Computed values

[optB86b-vdW] FeCo2Pt in #99: magnetic moment per atom = 1.57 Bohr magnetons per atom
[PBEsol] Mn2FeCo, film with its surfaces parallel to the (11-20) planes, thickness ≈ 7 Å (remark: doubtful): magnetic moment per atom = 1.03 Bohr magnetons per atom
[r²SCAN+rVV10] Mn4Co8Sn3Pb in #221: magnetic moment per atom = 1.31 Bohr magnetons per atom
[HISS] NbRhAl2, (110) film, about 8 Å thick (on the ordered crystal's own axes), with Co for the outermost Al: magnetic moment per atom = 0.22 Bohr magnetons per atom
[r²SCAN] La2FeSnO6 in #148 (remark: not the ground state): magnetic moment per atom = 0.40 Bohr magnetons per atom
[PBEsol] TbTiSi in #129, (100) surface, slab thickness = 4.0 Å: magnetic moment per atom = 2.33 Bohr magnetons per atom
[PBEsol] YRu2GeSi, film with its surfaces parallel to the (100) planes, approx. thickness 8 Å, Fe instead of the outermost Ru: magnetic moment per atom = 0.41 Bohr magnetons per atom
[HSE06+D3] MgVI4 in #10, 2D form, 1-layer-thick film: magnetic moment per atom = 0.50 Bohr magnetons per atom
[r²SCAN] KRb2TiCl6 in #148: magnetic moment per atom = 0.10 Bohr magnetons per atom
[BEEF-vdW] ZnVO3 in #63: magnetic moment per atom = 0.20 Bohr magnetons per atom
[HSE06] BaNi3 in #166, (11-20) surface, slab thickness = 4.1 Å: magnetic moment per atom = 0.68 Bohr magnetons per atom
[MGGAC] SnVPtS6 in #8: magnetic moment per atom = 0.11 Bohr magnetons per atom
[PBEsol] FeAs, film with its surfaces parallel to the (001) planes, approx. thickness 9 Å, P instead of the outermost As: magnetic moment per atom = 0.44 Bohr magnetons per atom
[PBEsol] Sr2FeMoO6 in I4/m, (100) surface, 5.5 Å film: magnetic moment per atom = 0.40 Bohr magnetons per atom
[mBEEF] CoPt4, film with its surfaces parallel to the (10-11) planes, ≈7-Å-thick layer, film plane {733} in the underlying cubic frame: magnetic moment per atom = 0.57 Bohr magnetons per atom
[OFR2] CrIr2Rh in I4/mmm: magnetic moment per atom = 0.32 Bohr magnetons per atom
[HSE12] FeSeO4 in Pmn21, (100) surface, 11.9 Å film (remark: not the ground state; doubtful: the cell isn't fully relaxed): magnetic moment per atom = 0.67 Bohr magnetons per atom
[r²SCAN] Co2AgAl4 in #160, (11-20) surface, slab thickness = 4.2 Å: magnetic moment per atom = 0.46 Bohr magnetons per atom
[r²SCAN] MgFeF4 in C2/c, (001) surface, 3.6 Å film: magnetic moment per atom = 0.67 Bohr magnetons per atom
[r²SCAN] BaCoF6 in R-3m: magnetic moment per atom = 0.62 Bohr magnetons per atom
[TM] Cr6N2AsP in I-42m (remark: doubtful: the cells may be in different spin or electronic states, so their differences needn't come from the stated change): magnetic moment per atom = 0.43 Bohr magnetons per atom
[AM05] MnFeCo3PtNi2 in #10: magnetic moment per atom = 1.58 Bohr magnetons per atom
[LDA] MnBiSe2Br, (001) film, about 13 Å thick, with In for the outermost Bi: magnetic moment per atom = 0.80 Bohr magnetons per atom
[PBEsol] CoAl3 in P-3m1, (10-10) surface, 14.6 Å film: magnetic moment per atom = 0.10 Bohr magnetons per atom